Calculated properties

Within DFT-PBEsol, diffusion of the pair of substitutional Mo and a vacancy on Al sites along the Σ3 (111)[1-10] symmetric tilt grain boundary in CsCl-type IrAl (remark: not checked against measurements) is found to have a migration barrier (along [1-10]) of 2.09 eV and a migration barrier (along [11-2]) of 2.09 eV.
Vacancy-mediated migration of Pd in dimolybdenum carbide (Mo$_2$C) (space group Pbcn) (substituting for Mo, with an Mo vacancy partner, cell setting a < c < b) was studied in DFT-r2SCAN (remark: not checked against measurements; activation energies built on it missed their lab check), where its migration barrier (along [001]) equals 2.84 eV, its upper bound on the migration barrier (within the (010) plane) equals 2.95 eV, its upper bound on the migration barrier (in all three dimensions) equals 2.96 eV and its top of the highest hop in which the guest moves (above the lowest guest-vacancy pair) equals 1.94 eV.
Diffusion of interstitial As in alpha-quartz germania (space group P3$_1$21) (path: the lowest for long-range travel, charge -1) was studied in DFT-r2SCAN (remark: not checked against measurements), where its migration barrier equals 1.51 eV.
diffusion of the O vacancy along the (100) twin boundary in monoclinic ZrO2 (charge +2) was studied in DFT-HSE06 (remark: the same calculation in r2SCAN missed its lab check; no finite-size charge correction), where its migration barrier (along [010]) equals 0.90 eV, its migration barrier (along [001]) equals 0.75 eV and its migration barrier in the easiest direction minus the bulk's equals 0.00 eV.
Os migration by the interstitial mechanism in NiSi2 (space group Fm-3m) was studied in DFT-r2SCAN (remark: not checked against measurements), where its migration barrier (in all three dimensions) equals 4.53 eV and its solution energy at the highest saddle (against bulk Os) equals 5.12 eV.
Within PBEsol on r2SCAN geometries, Hf migration by the vacancy mechanism in Ta2C (space group P-3m1) (on Ta's site, paired with a vacancy of Ta) (remark: not checked against measurements; activation energies built on it missed their lab check) is found to have a migration barrier (within the (001) plane) of 3.47 eV, a upper bound on the migration barrier (in all three dimensions) of 5.92 eV and a top of the highest hop in which the guest moves (above the lowest guest-vacancy pair) of 2.16 eV.
Diffusion of interstitial Ge in zirconium disilicide (ZrSi$_2$) (space group Cmcm) (with b the longest axis and c the shortest) was studied in RPBE on r2SCAN geometries (remark: not checked against measurements), where its migration barrier (along [001]) equals 1.29 eV, its migration barrier (within the (010) plane) equals 1.42 eV, its upper bound on the migration barrier (in all three dimensions) equals 3.91 eV and its solution energy at the highest saddle (against bulk Ge) equals 4.48 eV.
Within DFT-r2SCAN, V migration by the vacancy mechanism in CuAl2 (space group I4/mcm) (on Al's site, paired with a vacancy of Al) (remark: not checked against measurements; an upper bound; activation energies built on it missed their lab check) is found to have a migration barrier (within the (110) plane) of 1.27 eV, a upper bound on the migration barrier (in all three dimensions) of 2.28 eV and a top of the highest hop in which the guest moves (above the lowest guest-vacancy pair) of 1.26 eV.